At the r²SCAN level, the (210) surface of MnP-type PtGe (Pnma) shows a work function of 5.01 eV. At the Boltzmann equation in the hybrid HSE06 level, Mn3Ga2O8 (C2/m, #12) (temperature: 300) (remark: without scattering by spins) shows an orientationally averaged κph at T = 300 K from the BTE with HSE06 force constants of 18.31 W m⁻¹ K⁻¹, a lowest principal lattice thermal conductivity κ_lat at T = 300 K with the HSE06 hybrid functional of 7.50 W m⁻¹ K⁻¹ and a ratio of the largest to the smallest principal lattice thermal conductivity at 300 K calculated with the HSE06 hybrid functional of 4.53. At the r2SCAN+U level, Mg3NiO4 (Pm-3m, #221) shows a shear elastic modulus of 129 GPa and an elastic modulus of 310 GPa. According to r²SCAN, barium digermanate (C2/c, #15) has a shear elastic modulus of 25 GPa and an elastic modulus of 64 GPa. According to r²SCAN, γ-tungstia has a density ρ of 7.18 g/cm^3, an energy relative to the most stable decomposition products of -48 meV per atom and an atomization energy per atom of 6.44 eV per atom. Experiment gives it a density of 7.2 g/cm³ (monoclinic) and a cohesive energy of 2439.8 kJ/mol, or 6.3217 eV per atom (enthalpy of atomisation at 298.15 K). At the the Boltzmann equation for a metal (r2SCAN, scaled by Ziman's formula, with PBEsol's spin-orbit correction) level, BaPt3Si (P4mm, #99) shows a phonon contribution to the resistivity at 77 K from Ziman's formula with the r2SCAN functional and any spin-orbit coupling (SOC) correction of 3.34 μΩ·cm. According to r²SCAN, thorium nitride chloride (P4/nmm, #129) has a density ρ of 7.98 g/cm^3, an energy relative to the most stable decomposition products of -318 meV per atom and an atomization energy per atom of 6.45 eV per atom. At the r²SCAN level, titanite-type CaAlTaO5 shows a shear elastic modulus of 47 GPa and an elastic modulus of 126 GPa. At the r²SCAN level, ordered Ba0.25Sr0.75ZrO3 (Pm, #6) shows a heat of formation of -3.58 eV per atom. At the r2SCAN, for the best-conducting or the mean polarisation level, Fe2Co2Al7 (C2/m) (remark: above a zero of ε1 at 0.75 eV that is too damped to count) shows a lowest plasmon energy (best-conducting or mean polarization) of 18.56 eV. At the r²SCAN level, ZnGeTeO6 (P312) shows a phonon thermal conductivity κph in the direction where it is highest, from the Boltzmann equation with r2SCAN at 300 K of 8.93 W m⁻¹ K⁻¹. According to r²SCAN, the dinickel boride (2 1 0) surface (Pnma, #62) (no spin) has a surface formation energy of 2.22 J m⁻².